Simulation summary

## V$_{9}$W in P2$_{1}$/m, (010) slab, 8.4 Å thin film
r2SCAN meta-GGA results
electronic density of states near the Fermi level (within about 0.2 eV): 1.365 states/eV per atom

## V4SeS3 in Pm
vdW-DF-C09 results
remark: doubtful: it includes the strain energy of another functional's geometry
E$_{form}$: -1.1 eV atom⁻¹

## AlGaSe$_{4}$Sr in P4/nbm, (100) slab, 7.7 Å thin film
r2SCAN meta-GGA results
surface energy per unit area: 0.2 J m⁻²

## Al$_{3}$GaN$_{4}$ in P$\bar{1}$, neutral missing aluminum atom (site 2 of 3), 32 atoms/cell
DFT-LDA results
remark: doubtful: the moment doesn't fit the electron count, so bands are partly filled on this k-mesh
net magnetic moment of the simulation cell (spin only): 1.212 μB
largest local spin magnetic moment μ$_{spin}$: 0.192 μB

## Ca$_{8}$PSb$_{5}$ in I$\bar{4}$, neutral interstitial boron atom, 28 atoms/cell
r2SCAN meta-GGA results
greatest distance moved by any host atom: 0.724 Å

## Co$_{2}$Pt in I4/mmm
PBEsol+SOC results
electronic density of states near the Fermi level (within about 0.2 eV): 0.941 states/eV per atom
largest local spin magnetic moment μ$_{spin}$: 1.707 μB
magnitude of the largest atomic orbital magnetic moment: 0.065 μB

## InTi$_{3}$, (001) slab, film thickness ca. 10 Å, Miller–Bravais indices {10-10} in the hexagonal parent, Al substitution at the outermost In positions
HSE06 hybrid DFT results
electronic density of states near the Fermi level (within about 0.2 eV): 0.682 states/eV per atom

## STe$_{7}$Zn$_{8}$ in R3m, neutral missing zinc atom (site 8 of 8), 48 atoms/cell
r2SCAN+rVV10 results
calculated widest DOS gap near the Fermi level E$_{F}$: 1.050 eV
calculated E$_{gap}$ (HOMO-LUMO): 0.000 eV

## Sc3Zn2In in P4/mmm, (101) surface, 9.5 Å film
DFT (PBEsol) results
electronic density of states near the Fermi level (within about 0.2 eV): 1.071 states/eV per atom

## Rb$_{2}$Se$_{5}$V in C2, (001) slab, 14.8 Å thin film
HSE06 hybrid DFT results
remark: not the ground state
magnetization M: 0.0 Bohr magnetons per atom

## CMg$_{2}$Sc$_{6}$ in Fm$\bar{3}$m, neutral interstitial nitrogen atom, supercell size: 36 atoms, reference: pure elements
PET-OMat-S (machine-learned potential) results
ΔE$_{f}$: -4.1 eV

## LaIr2Al3 in Cmcm, neutral Ir-on-Al antisite (5-fold site), 24-atom cell, from the pure elements
r2SCAN meta-GGA results
ΔE$_{f}$: 1.4 eV